First-principles data

An unsupported (111) film with a thickness of 1.12 nm, made of Al1 Ru1 (#221) (13 atomic planes, Al termination on each side, ordered O adsorption on the top surface at 6.5 atoms nm⁻²) was studied in r²SCAN, where its DOS(EF) normalised by the number of atoms in the conductor equals 0.847 states/(eV atom).
Within LDA on PBEsol geometries, randomly placed interstitial O atoms in Co2Si (Pnma) (12.0 per 100 lattice sites, begun with parallel moments) (remark: any ferromagnetism of this host is weak, and may not be real) is found to have an electronic density of states at the Fermi energy, N(EF) of 0.92 states/(eV atom).
Within RPBE on rescaled r2SCAN geometries, an unsupported (0001) film with a thickness of 0.7 nm, made of Ti (#194) (number of atomic layers N = 3) (remark: functionals differ widely on its moments) is found to have an electronic density of states at the Fermi energy, N(EF) of 1.63 states/(eV atom).
Within r²SCAN, an unsupported (001) film with a thickness of 1.11 nm, made of Ni1 Si1 (#62) (16 atomic layers, Si termination top and bottom, bulk-truncated d12(Si–Ni) = 0.59 Å, ordered F adatoms (5.9 nm⁻²) on the top face only) is found to have a DOS(EF) normalised by the number of atoms in the conductor of 0.393 states/(eV atom).
Within RPBE on rescaled r2SCAN geometries, an unsupported (100) film with a thickness of 1.86 nm, made of Al1 Sc1 (#221) (11 atomic planes, top and bottom surfaces terminated by aluminum) is found to have an electronic density of states at the Fermi energy, N(EF) of 0.440 states/(eV atom).
A free-standing [101̄0] nanowire (d = 0.97 nm) of Si2 Ta1 (#180) (modeled as a periodic Ta₁₄Si₂₈ cell of 42 atoms) was studied in PBEsol + non-self-consistent spin-orbit coupling on rescaled r2SCAN geometries (remark: partly reconstructed from the ideal cut), where its electronic density of states at the Fermi energy, N(EF) equals 0.467 states/(eV atom).
Within LDA on PBEsol geometries, silicon atoms randomly occupying aluminum lattice sites in Al1 Ir1 (#221) (6% of Al sites, equivalent to 2.8 per 100 total lattice sites) is found to have an electronic density of states at the Fermi energy, N(EF) of 0.39 states/(eV atom).
Sulfur atoms randomly occupying rhodium lattice sites in Rh (#225) (defect-to-lattice-site ratio 2.9:100) was studied in PBEsol (remark: not fully relaxed), where its electronic density of states at the Fermi energy, N(EF) equals 1.2 states/(eV atom).